Q: What does rev-vdW-DF2 give for the OH(a) → H(a) + O(a) dissociation step on the Co/Si-terminated CoSi2(110) facet (remark: not checked against measurements)?
A: The reaction energy (each species adsorbed separately) is -0.55 eV.

Q: What does ωB97M-V//r2SCAN+rVV10 give for the etch step *Sr + *OH + HF(g) + HF(g) → *Sr-F + HF(g) + H2O(g) (HF turning OH into H2O, with a second HF as the proton's relay, with its F going to Sr) on SrO-terminated tetragonal SrTiO3(001), hydroxylated with 3.3 μ2-OH (Sr–OH–Sr) and 3.3 lattice OH nm⁻² (1.21 nm² surface cell) (remark: not checked against measurements; other bonds change too; the surface is metastable, as it has a lower form)?
A: The reaction energy (from the separated reactants to the separated products) is -0.07 eV and the reaction energy (from the separated reactants to the adsorbed products, before desorption) is -2.87 eV.